At the r²SCAN level, the B-F pair (interstitial B and F on Cu's site) in cubic copper (Fm-3m, #225) (108 atoms in the defect-free supercell) (remark: not checked against measurements; the lone B has another site of nearly the same energy; the interaction reaches far, so further shells and periodic images may matter) shows a binding energy (of the most stable configuration found, positive if they attract) of 0.991 eV.